Simulation summary

Compound & Space group & Case & Functional & Remark & E_form [eV atom⁻¹] & experiment \\
\hline
In2HfMnSi2 & P-3m1 & - & SevenNet-0 (machine-learned potential) & - & 0.11 & - \\
BiAlO₃ & I4/mcm, #140 & - & DFT (r2SCAN) & - & -2.23 & - \\
BaVSi3O9 & Cc & - & PBE+U & - & -3.17 & - \\
Mg₃PbF₈ & Cmmm, #65 & - & PW91 & doubtful: it includes the strain energy of another functional's geometry & -3.07 & - \\
hafnium silicate & P2₁/c, #14 & - & MACE-MPA-0 (machine-learned potential) & - & -3.13 & HfSiO4 (hafnon (zircon structure), I41/amd): formation enthalpy -2050.6 kJ/mol (298 K, drop solution calorimetry) \\
W₄Mo₂Ir₃Ag₃ & Pm, #6 & - & rSCAN & - & 0.25 & - \\
cubic sodium tetraselenophosphate & - & - & PET-OMAD-S (machine-learned potential) & - & -0.74 & - \\
InGaAlAs₃ & P3m1, #156 & - & PBE+D3 & doubtful: it includes the strain energy of another functional's geometry & -0.34 & - \\
CaAl₂HfO₆ & R32, #155 & - & SCAN & doubtful: it includes the strain energy of another functional's geometry & -3.44 & - \\
NbN & Fm-3m & - & PBE+SOC & - & -0.96 & NbN (hexagonal): formation enthalpy -56.8 kcal/mol \\
Mg₅Cd₃S₈ & Cmm2, #35 & - & PET-MAD-S 1.6 (machine-learned potential) & - & -1.36 & - \\
LuNi₅ & P6/mmm, #191 & - & DFT (PBEsol) & - & -0.32 & - \\
TlTiV₂F₁₀ & Fdd2, #43 & - & PBE+U & - & -3.17 & - \\
WMoSe4 & Pmn21 & - & DFT (r2SCAN) & doubtful: it includes the strain energy of another functional's geometry & -0.56 & - \\
SrHg₂As₂ & I4/mmm, #139 & - & DFT-LDA & doubtful: it includes the strain energy of another functional's geometry & -0.39 & - \\
As₄S₃Te₃ & C2/m, #12 & - & PBE+D3(BJ) & - & -0.07 & - \\
NiFe & P6̄m2, #187 & - & PET-OMat-S (machine-learned potential) & - & 0.00 & - \\
TaSi₅C₆ & P3m1, #156 & - & rev-vdW-DF2 & doubtful: it includes the strain energy of another functional's geometry & -0.16 & - \\
SrPb₂TeO₆ & Fm3̄m, #225 & - & DFT (PBE) & - & -1.42 & - \\
Ga5Al3As8 & P3m1 & P3m1 order with 12% unlike pairs & DFT-LDA & doubtful: it includes the strain energy of another functional's geometry & -0.35 & - \\
TaNbWC₃ & P6̄2m, #189 & - & RPBE & doubtful: it includes the strain energy of another functional's geometry & -0.06 & - \\
Ba2PbBi2 & Cmc21 & - & DFT-LDA & - & -0.79 & - \\
B1 titanium monoxide & - & - & SCAN & doubtful: it includes the strain energy of another functional's geometry & -2.54 & formation enthalpy -519.7 kJ/mol, or -2.693 eV/atom (cubic, 298 K) \\
HgZrNSb & P3m1, #156 & - & DFT (PBEsol) & doubtful: it includes the strain energy of another functional's geometry & 0.19 & - \\
HfNbTa₂Mo₄ & P4/mmm, #123 & - & rSCAN & doubtful: it includes the strain energy of another functional's geometry & -0.12 & - \\
NbWSe₄ & - & 2D slab & rev-vdW-DF2 & - & -0.60 & - \\
In₂YAlN₄ & P1, #1 & - & DFT-LDA & - & -0.95 & - \\
CaNi2Nb2O7 & I4/mmm & - & PBE+U & - & -2.33 & - \\
Pt2PdRuGe2Si2 & Pm & - & MACE-MPA-0 (machine-learned potential) & - & -0.56 & - \\
LiCuBr₂ & Pmn2₁, #31 & - & DFT (PBEsol) & - & -0.99 & - \\
KNa₂PS₄ & I4̄2m, #121 & - & DFT (PBE) & - & -0.93 & - \\
rock-salt GeSe & Fm-3m & - & DFT (r2SCAN) & - & -0.14 & GeSe (Pnma): formation enthalpy -50.3 kJ/mol, or -0.261 eV/atom (298.15 K, fluorine combustion calorimetry) \\